r2SCAN molecular dynamics gives the recoil ejection of SiHO2 from the surface of 2×1-reconstructed Si0.5Ge0.5(100) with one H on each dimer atom, modified by adding O at 6.5 per nm² (kick along the outward normal to the group SiHO2 as a whole with ligands that it shared with its neighbours, which has 1 Si-O, 1 O-Ge and 1 O-Si bonds to the surface and whose Si lies 1.21 Å below the highest atom, 1.22 nm² cell at 0 K, one trajectory after a recoil of 16.16 eV) a highest force resisting detachment of SiHO2 from the surface of 8.83 eV/Å, an outward z-displacement of SiHO2 at the point of maximum force of 0.530 Å, an emission angle θ with respect to the surface normal as the SiHO2 comes clear of 15 °, a parallel kinetic energy E∥ of SiHO2 on clearing the surface of 0.17 eV, a rotation-vibration kinetic energy of the SiHO2 fragment as it breaks free of the surface of 0.91 eV and an Ek(slab) when the SiHO2 gets clear of the surface of 2.53 eV.